Simulation summary

According to PBEsol on HSE06 geometries, the N-vacancy pair (N_Ge–Vac_Ge) in α-germanium (at the measured lattice, charge 0, spin 1/2, about Cs symmetry, nucleus: Ge with 4 Ge at 2.45 to 2.46 Å, 4.13 Å from the atom with the most spin) (remark: probably depends on the cell's size; sensitive to the k-mesh; rough, as it's sensitive to the k-mesh; the isotropic part lacks core polarization) has an a_iso(⁷³Ge) of -5.05 MHz and a ⁷³Ge axial hyperfine parameter b (defined by A∥ = a + 2b) of -1.82 MHz.
At the PBEsol on HSE06 geometries level, interstitial Co in zinc-blende SiGe (space group F-43m) (an ordered alloy, charge 0, spin 3/2, about Td symmetry, nucleus: Ge with 4 Si at 2.40 to 2.43 Å and 1 Co at 2.80 Å, 2.8 Å from the atom with the most spin, mean of 6 alike) (remark: not a gapped ground state in this method; the isotropic part lacks core polarization) shows an a_iso(⁷³Ge) of -5.56 MHz and a ⁷³Ge axial hyperfine parameter b (defined by A∥ = a + 2b) of 0.29 MHz.
According to PBEsol on HSE06 geometries, Tc on Ge's site in rutile GeO2 (space group P42/mnm) (charge -1, spin 1, about D2h symmetry, nucleus: Ge with 6 O at 1.83 to 1.93 Å, 2.9 Å from the atom with the most spin, mean of 2 alike) (remark: the isotropic part lacks core polarization) has an a_iso(⁷³Ge) of -4.42 MHz and a ⁷³Ge axial hyperfine parameter b (defined by A∥ = a + 2b) of 0.10 MHz.
At the PBEsol on HSE06 geometries level, the Ge-H pair (Ge_Al–H_i) in w-aluminum nitride (charge +1, spin 1/2, about Cs symmetry, nucleus: Ge with 4 N at 1.87 Å, part of the defect, 2.52 Å from the atom with the most spin) (remark: this charge is never the stable one; the isotropic part lacks core polarization) shows an a_iso(⁷³Ge) of -3.52 MHz and a ⁷³Ge axial hyperfine parameter b (defined by A∥ = a + 2b) of -0.27 MHz.
At the r2SCAN on HSE06 geometries level, Ga on Al's site next to Ge on Al's site in α-Al2O3 (space group R-3c) (charge 0, spin 1/2, about C3 symmetry, nucleus: Ge with 6 O at 1.97 to 2.12 Å, part of the defect and with the most spin) (remark: this charge is never the stable one; the isotropic part lacks core polarization) shows an a_iso(⁷³Ge) of -1599 MHz and a ⁷³Ge axial hyperfine parameter b (defined by A∥ = a + 2b) of -0.60 MHz.